A surface Cu atom (bonded to 9 Cu, and to C of the adsorbate; 0.1 Å above the adsorbate-free surface's top heavy atom; one of 3 alike) beside the adsorbed product of the step AlMe3 → AlMe2* + Me* on clean Cu(111) surface (adsorption density 1.14 nm⁻²) was studied in r2SCAN ΔSCF on r2SCAN+rVV10 geometries (remark: its lab check passed, but had no case like this; the product may have lower forms), where its core-level Cu 2p3/2 binding energy (from the Fermi level, calibrated to one measured line) equals 932.62 eV, its core-level Cu 2p3/2 binding-energy shift (relative to the substrate's own line) equals -0.18 eV, its initial-state part of the Cu 2p3/2 shift (relative to the substrate's own line) equals -0.19 eV and its final-state (screening) part of the Cu 2p3/2 shift (relative to the substrate's own line) equals 0.01 eV.